First-principles data

| crystal | symmetry | functional | result | experiment |
|---|---|---|---|---|
| AgPd2 | No. 139 | DFT (r2SCAN) | density 11.35 g/cm3; decomposition energy (negative if stable) 12 meV atom⁻¹; crystal binding energy relative to isolated atoms 3.73 eV per atom; DOS at EF 0.74 per eV per atom | - |
| Ca5Co2O24Se8Tl | No. 5 | r2SCAN+U | density 3.93 g/cm3; decomposition energy (negative if stable) 17 meV atom⁻¹ | - |
| AlAsSe3 | No. 12 | r2SCAN+D4 | density 3.92 g/cm3; decomposition energy (negative if stable) 43 meV atom⁻¹ | - |
| Ba3Nb32O56Zn | No. 6 | DFT (r2SCAN) | density 6.27 g/cm3; crystal binding energy relative to isolated atoms 6.76 eV per atom | - |
| Ta2Te3 | No. 166 | DFT (r2SCAN) | density 9.52 g/cm3; decomposition energy (negative if stable) 249 meV atom⁻¹; crystal binding energy relative to isolated atoms 4.72 eV per atom | - |
| Ba4C2N5 | No. 12 | r2SCAN+rVV10 | density 3.97 g/cm3; decomposition energy (negative if stable) 152 meV atom⁻¹; crystal binding energy relative to isolated atoms 5.13 eV per atom; DOS at EF 0.18 per eV per atom | - |
| BeLu2O4 | No. 62 | DFT (r2SCAN) | density 8.14 g/cm3; decomposition energy (negative if stable) 42 meV atom⁻¹; crystal binding energy relative to isolated atoms 6.97 eV per atom | - |
| AlCuNa2Si5Sr4Zn3 | No. 160 | r2SCAN+rVV10 | density 3.75 g/cm3; crystal binding energy relative to isolated atoms 3.31 eV per atom; DOS at EF 0.241 per eV per atom | - |
| NiRh | No. 141 | DFT (r2SCAN) | density 10.81 g/cm3; decomposition energy (negative if stable) 29 meV atom⁻¹; crystal binding energy relative to isolated atoms 5.02 eV per atom; DOS at EF 1.46 per eV per atom | - |
| CuLaO3 | No. 204 | DFT (r2SCAN) | density 7.30 g/cm3; decomposition energy (negative if stable) 15 meV atom⁻¹; crystal binding energy relative to isolated atoms 5.52 eV per atom | - |
| MoNiO4 | No. 2 | r2SCAN+U+rVV10 | density 4.93 g/cm3; decomposition energy (negative if stable) 25 meV atom⁻¹ | - |
| RbSc3Se6Th2 | No. 164 | DFT (r2SCAN) | density 6.55 g/cm3; decomposition energy (negative if stable) 39 meV atom⁻¹; crystal binding energy relative to isolated atoms 5.11 eV per atom; DOS at EF 0.45 per eV per atom | - |
| AsFe3GaTa2 | No. 160 | DFT (r2SCAN) | density 11.65 g/cm3; decomposition energy (negative if stable) 170 meV atom⁻¹; crystal binding energy relative to isolated atoms 5.23 eV per atom | - |
| CuLiMgS4Sn | No. 7 | DFT (r2SCAN) | density 3.32 g/cm3; decomposition energy (negative if stable) 16 meV atom⁻¹; crystal binding energy relative to isolated atoms 3.75 eV per atom | - |
| AgLa3Sb2Te2 | No. 9 | r2SCAN+rVV10 | density 7.07 g/cm3; decomposition energy (negative if stable) 52 meV atom⁻¹; crystal binding energy relative to isolated atoms 4.70 eV per atom | - |
| F3K3NbO3Tl | No. 39 | r2SCAN+rVV10 | density 4.62 g/cm3; decomposition energy (negative if stable) 17 meV atom⁻¹; crystal binding energy relative to isolated atoms 4.79 eV per atom | - |
| KLaO16Zr7 | No. 146 | DFT (r2SCAN) | density 5.57 g/cm3; decomposition energy (negative if stable) 8 meV atom⁻¹; crystal binding energy relative to isolated atoms 7.23 eV per atom | - |
| La5Li2O26Si6Y3 | No. 143 | DFT (r2SCAN) | density 4.81 g/cm3; decomposition energy (negative if stable) 33 meV atom⁻¹; crystal binding energy relative to isolated atoms 6.61 eV per atom | - |
| N16Re3Sc6Ta5 | No. 38 | DFT-PBEsol | density 10.08 g/cm3; decomposition energy (negative if stable) -64 meV atom⁻¹; DOS at EF 0.00 per eV per atom | - |
| AlAu2Ir2Ti2 | No. 71 | DFT (r2SCAN) | density 13.94 g/cm3; decomposition energy (negative if stable) 101 meV atom⁻¹; crystal binding energy relative to isolated atoms 5.59 eV per atom; DOS at EF 0.46 per eV per atom | - |
| tetragonal Na3O4P | - | DFT (r2SCAN) | density 2.79 g/cm3; decomposition energy (negative if stable) -149 meV atom⁻¹; crystal binding energy relative to isolated atoms 4.62 eV per atom | cohesive energy 3550.7 kJ/mol, or 4.6 eV per atom (enthalpy of atomisation at 298 K) |
| B2CaCo2 | No. 70 | DFT (r2SCAN) | density 5.01 g/cm3; decomposition energy (negative if stable) 32 meV atom⁻¹; crystal binding energy relative to isolated atoms 5.08 eV per atom; DOS at EF 0.20 per eV per atom | - |
| In6O12W | No. 148 | DFT (r2SCAN) | density 7.55 g/cm3; decomposition energy (negative if stable) 7 meV atom⁻¹; crystal binding energy relative to isolated atoms 4.91 eV per atom | - |
| low-temperature Al11Mn4 | - | DFT (r2SCAN) | density 4.03 g/cm3; decomposition energy (negative if stable) 8 meV atom⁻¹; crystal binding energy relative to isolated atoms 3.72 eV per atom; DOS at EF 0.30 per eV per atom | - |